{"compound": "InAl2AsPSb", "space_group": "#5", "method": "TPSS", "remark": "doubtful", "hole mass (harmonic mean over directions) [m_e]": 0.317}
{"compound": "GeSi4C5", "space_group": "I-4m2", "method": "mBJ", "hole mass (harmonic mean over directions) [m_e]": 0.514}
{"compound": "CuGaC4P2N2", "space_group": "#35", "method": "GAM", "hole mass (harmonic mean over directions) [m_e]": 1.955}
{"compound": "Rb3CO3F", "space_group": "#176", "method": "SG4", "remark": "doubtful", "hole mass (harmonic mean over directions) [m_e]": 4.834}
{"compound": "RbKAgSb", "space_group": "#40", "method": "rev-vdW-DF2", "remark": "doubtful", "hole mass (harmonic mean over directions) [m_e]": 1.704}
{"compound": "Cd2Si2PAs3", "space_group": "#5", "method": "DFT-r2SCAN", "hole mass (harmonic mean over directions) [m_e]": 0.195}
{"compound": "NaCaLaCl6", "space_group": "P3", "method": "DFT-r2SCAN", "remark": "doubtful", "hole mass (harmonic mean over directions) [m_e]": 2.575}
{"compound": "SrAl2Te4", "space_group": "#125", "method": "DFT-PBEsol", "hole mass (harmonic mean over directions) [m_e]": 0.287, "shear modulus (Hill average) [GPa]": 17.00, "Young's modulus (Hill average) [GPa]": 42.36, "elastic constant C11 [GPa]": 41.07, "elastic constant C12 [GPa]": 18.83}
{"compound": "Sr4SeS5", "space_group": "#8", "method": "r²SCAN+D3(BJ)-ATM", "hole mass (harmonic mean over directions) [m_e]": 0.570}
{"compound": "In2GaP3", "space_group": "#146", "method": "OFR2", "hole mass (harmonic mean over directions) [m_e]": 0.206}
{"compound": "Rb3TaSe2Po2", "space_group": "#42", "method": "MVS", "hole mass (harmonic mean over directions) [m_e]": 0.921}
{"compound": "RbAsCl3F", "space_group": "#1", "method": "DFT-PBEsol", "remark": "doubtful", "hole mass (harmonic mean over directions) [m_e]": 2.914}
{"compound": "BaVSbO6", "space_group": "#149", "method": "r²SCAN+D3(BJ)", "hole mass (harmonic mean over directions) [m_e]": 1.943}
{"compound": "Ca2GeO4", "space_group": "#55", "method": "mBJ", "hole mass (harmonic mean over directions) [m_e]": 2.529}
{"compound": "Rb2KTlCl4", "space_group": "#10", "method": "DFT-r2SCAN", "remark": "doubtful", "hole mass (harmonic mean over directions) [m_e]": 1.982}
{"compound": "SnSiO4", "space_group": "#20", "method": "PBEsol+U", "hole mass (harmonic mean over directions) [m_e]": 3.613}